First-principles data

InGa$_2$TeSe$_2$ [No. 8], sheet, number of layers: 2 by DFT-LDA (remark: doubtful) → electron affinity 4.3 eV
ordered HfS$_{1.2}$Se$_{0.8}$ [No. 12], sheet, layer count 1 by rVV10 → electron affinity 5.1 eV
BaAgP(11$\bar{2}$0) [No. 194], t$_{film}$ = 4.4 Å by DFT (PBEsol) → electron affinity 2.4 eV
FrKCl$_2$(11$\bar{2}$0) [No. 166], t$_{film}$ = 7.0 Å by PBEsol+SOC → electron affinity 1.6 eV
Ag$_2$SiSe$_3$(100) [No. 36], t$_{film}$ = 6.0 Å by HISS → electron affinity 3.4 eV
Cs$_2$SnBr$_4$I$_2$(100) [No. 139], t$_{film}$ = 11.9 Å by HSE12 → electron affinity 4.7 eV
SrGaSiH(11$\bar{2}$0) [No. 156], t$_{film}$ = 4.2 Å by TASK → electron affinity 2.6 eV
NdSF [P4/nmm], (100) surface, 9.7 Å film by DFT (r2SCAN) → electron affinity 4.8 eV
ZnB₂C₈N₈ [P3̄m1], 2D sheet, thickness of 2 layers by r²SCAN+D3(BJ) → electron affinity 4.9 eV
Hg4ZnS5 [I-4m2], (100) surface, 8.1 Å film by DFT-LDA → electron affinity 5.0 eV
ordered W$_{0.5}$Mo$_{0.5}$S$_{1.5}$Se$_{0.5}$ [No. 12], sheet, number of layers: 2 by vdW-DF-cx → electron affinity 4.4 eV
Pb$_3$SnS$_3$Se(11$\bar{2}$0) [No. 160], t$_{film}$ = 6.3 Å by HISS+SOC (remark: doubtful: the cell's symmetry or starting geometry may have kept it from a lower structure) → electron affinity 3.9 eV